First-principles data

Compound & Space group & Case & Method & Remark & Result \\
\hline
SiHBr2* → SiBr2* + H* on the Sc/Si-terminated ScSi(010) surface (lattice constants c < a < b) & - & - & harmonic transition-state theory on RPBE//rev-vdW-DF2 & an adsorbate has partly split; only an estimate, as no saddle converged & decadic logarithm of the forward rate coefficient in s⁻¹ at 200 °C 10.0; decadic logarithm of the forward rate coefficient in s⁻¹ at 300 °C 10.7; decadic logarithm of the forward rate coefficient in s⁻¹ at 400 °C 11.1 \\
monoclinic hafnium oxide & No. 14 & Vac_Hf-H_i pair, spin magnetic moments of 0 and 1 μB in charge states -1 and -2, respectively, metastable in charge state -2 & HISS & one charge is never the lowest (negative U) & configuration-coordinate difference ΔQ between the q = -1 and q = -2 equilibrium geometries 6.44 amu^½ Å; ΔR_max between charge states -1 and -2 0.80 Å \\
substitutional S (for Co) at the B20-CoSi/bcc-Ta (001)/(110) coincidence interface & - & one impurity atom per 1.15 nm², near-coincidence match of 6:15 surface cells, in-plane rotation 1°, misfit accommodated by straining the tantalum 2.7% and -3.2% & DFT (PBEsol) & the same calculation in r2SCAN missed its lab check; an idealized interface, with no sites tried inside the Ta; a lower, rearranged form isn't counted; the interface was relaxed in a higher electronic state; a lower, rearranged form on a fracture surface isn't counted; the conductor would break within itself first & change in Griffith work of interfacial separation per solute atom (Rice-Wang, negative if embrittling), solute on the CoSi fracture surface -0.57 eV \\
amorphous phase of In-Ga-Zn-O with 4:1:1 cation stoichiometry & - & O atom (bonded to 1 In, 2 Ga and 1 Zn; 3.91 Å from the defect) at an O vacancy with one H 3.2 Å away (charge -1; as H on metal; the missing O was bonded to 2 In, 1 Ga and 1 Zn; the metals nearest to the vacant site are Ga at 1.5 Å, In at 1.9 Å, In at 2.1 Å, Ga at 3.7 Å and In at 3.8 Å) & LAK on r²SCAN geometries & such values missed their lab check; a learned potential made the glass; it may ionize in a larger cell; metals trap two of the electrons, and in HSE06 such forms are almost never as stable as charge +1; includes a lasting rearrangement of the glass & NQCC C_Q for ¹⁷O 2.40 MHz \\
rearranged form of bare C54-TiSi2(001), after adsorbing 3.8 N per nm² & - & reaction 1/2 N2(g) → N(surface), 1.57 nm² cell & rev-vdW-DF2//r²SCAN+rVV10 & not checked against measurements; a rebuilt layer, which a real surface needn't reach & integral reaction energy at this coverage, averaged from zero coverage -1.55 eV; average reaction energy from 0.6 per nm² to this coverage -1.56 eV \\
Zr2Al2O7 with an amorphous structure & - & one triplet O2 molecule, guest in the most stable position of one cell, its centre 2.23 Å from the nearest atom of the empty glass, nearest guest–host pair O–O at 2.29 Å & r²SCAN on r²SCAN+rVV10 geometries & not checked against measurements; a learned potential made the glass; bonds of the glass change; the search can miss sites where the gas takes an electron or reacts & solution energy E_sol (gas-phase reference, negative = bound) 1.14 eV \\
glassy In2O3 & - & O atom (of a hydroxyl; neighbours In at 2.20 Å (which has 6 O), In at 2.26 Å (3 O), In at 2.44 Å (6 O); H at 0.973 Å; 0.97 Å from the defect) at interstitial H (charge -1; as a hydroxyl; nearest metals In at 2.6 Å, In at 2.7 Å, In at 2.8 Å, In at 3.5 Å and In at 3.6 Å) & LAK on r²SCAN geometries & such values missed their lab check; a learned potential made the glass; the structure isn't a minimum in HSE06; it may ionize in a larger cell; metals trap two of the electrons, and in HSE06 such forms are almost never as stable as charge +1; includes a lasting rearrangement of the glass & NQCC C_Q for ¹⁷O -6.26 MHz; quadrupolar asymmetry 0.34 \\
the gas-phase abstraction Sb(N(CH3)2)3 + Cl → Sb(CH3NCH2)(N(CH3)2)2 + HCl & - & - & collision theory for hard spheres 5 Å across & not checked against measurements; no saddle was found, and the real rate may be far lower & log10 of an upper limit on the rate constant (cm³ molecule⁻¹ s⁻¹) at 100 °C in the high-pressure limit -9.4; log10 of an upper limit on the rate constant (cm³ molecule⁻¹ s⁻¹) at 200 °C in the high-pressure limit -9.4; log10 of an upper limit on the rate constant (cm³ molecule⁻¹ s⁻¹) at 300 °C in the high-pressure limit -9.3; log10 of an upper limit on the rate constant (cm³ molecule⁻¹ s⁻¹) at 400 °C in the high-pressure limit -9.3 \\
amorphous phase of In-Ga-Zn-O with 3:2:1 cation stoichiometry & - & O atom (bonded to 2 In and 1 Ga at 1.85 to 2.17 Å), quenched sample no. 6, free of defects & r²SCAN with semicore states & such values missed their lab check; a learned potential made the glass & NQCC C_Q for ¹⁷O 5.03 MHz \\
α-cristobalite SiO2(101) with 4.9 single silanols per nm² & - & band of the bend of OH bonded to Si and Sn (one mode per cell) at the reacting site after the step Sn-O-H* + HfCl4 → Sn-O-HfCl3* + HCl (earlier: SnCl4 binds at O-H and loses Cl as HCl, then H2O replaces the grafted group's Cl with OH, releasing HCl (three times)), 1.6 nm² cell & r²SCAN+rVV10 & not checked against measurements; the product may have lower forms & infrared intensity per cell for polarization perpendicular to the surface 100 km/mol \\
AlSc & No. 221 & B hopping between interstitial positions, p(B2H6) = p(H2) = 1 bar, assuming a dilute solution and no compound formation & r²SCAN + harmonic transition-state theory & not checked against measurements; the whole cell distorts at a saddle, so it may depend much on the cell's size; beyond the dilute limit, so only a formal value & log10 permeability in atoms/(m·s) at 400 °C 15.6; log10 permeability in atoms/(m·s) at 800 °C 20.2 \\
4H-SiC(000-1), with one F on each top C atom & - & etch step F(g) → F (on its neighbour Si), with the surface's C-Si parted (the first reaction of F• near the C-Si back bond of (*Si)3CF), 0.98 nm² cell & rev-vdW-DF2//r²SCAN+rVV10 & r2SCAN+rVV10 missed its lab check on barriers; another bond may react more easily; on the hexagonally stacked one of this polytype's two terraces; semilocal DFT tends to lower or remove radicals' barriers & activation barrier relative to the adsorbed state 0.03 eV; apparent activation barrier relative to the separated reactants -0.24 eV; backward reaction barrier 2.26 eV \\